Simulation summary

Crystal, Symmetry, System, Functional, Remark, Result
NiAu7, I4/mmm, -, DFT-PBEsol, -, D_calc 18.35 g/cm³; average nearest-neighbour interatomic distance 2.818 Å; cell parameter a 5.635 Å; lattice parameter c 8.193 Å; average nearest-neighbor distance at the 12-coordinate Ni site 2.844 Å
ZnO, P3m1, +3.6% biaxial strain parallel to (0001), PET-OMAD-S (machine-learned potential), -, strain energy E_s 20.55 meV per atom; avg. in-plane stress (+ = tension) 7.535 GPa
Tl₂Cu₂STe, Amm2, -, SCAN, -, E_form -0.19 eV per atom
MgBi₂O₄, C2/m, -, DFT (r2SCAN), -, average electron effective mass 0.66 m_0
Pb₂CrWO₆, Fm-3m, -, DFT (r2SCAN), -, cell parameter a 7.907 Å; D_calc 10.03 g/cm³; average nearest-neighbour interatomic distance 2.133 Å; shortest O–X distance (X in the first shell) 1.964 Å; maximum distance from O to its first-shell neighbors 1.990 Å
CoWSb2, P63/mmc, -, PET-OMat-S (machine-learned potential), -, softest optical mode frequency at q = 0 (negative if unstable) 77.75 cm^-1
chalcopyrite AgInTe₂, -, -, DFT-PBEsol, -, modulus of rigidity (Hill average) 14.47 GPa; E_VRH 39.16 GPa; c11 56.28 GPa; c12 38.69 GPa; c13 38.77 GPa; c33 55.91 GPa
TaNb₆MoC₄, P3m1, -, PET-OMAD-S (machine-learned potential), -, modulus of rigidity (Hill average) 70.54 GPa; E_VRH 189.6 GPa; c11 370.5 GPa; c12 109.3 GPa; c13 127.6 GPa; c33 347.4 GPa
C₁₄H₁₈Br₂At₂N₂, P-1, -, DFT (r2SCAN), doubtful, hole effective mass (harmonic mean over directions) 3.726 m_0
V₆Cu₃Ag, Amm2, -2% biaxial strain parallel to (100), DFT (r2SCAN), -, average volume per atom 12.8 Å3/atom
KHTeO₃, P-1, -, DFT (LDA), -, calculated minimum direct band gap 3.439 eV
MnCdGe₂As₄, I-4, -, DFT (r2SCAN), -, total magnetic moment per atom 0.63 Bohr magnetons per atom
TiSeS₄, P2/m, -1.2% biaxial strain parallel to (100), rev-vdW-DF2, -, average volume per atom 19.8 Å3/atom
cubic perovskite NaNbO₃, -, at 8 GPa, hybrid DFT (HSE06), doubtful, hole effective mass (harmonic mean over directions) 1.453 m_0
SrIn₂SnO₆, R-3, -, hybrid DFT (HSE06), -, average electron effective mass 0.34 m_0
CaNiCoC₂, I-4m2, -, DFT (r2SCAN), -, c33 207.1 GPa; c44 21.10 GPa; ν_H 0.341; aggregate compressional wave velocity V_P 6.261 km/s; transverse elastic wave velocity in the polycrystal 3.076 km/s; θ_D from elastic constants 455.9 K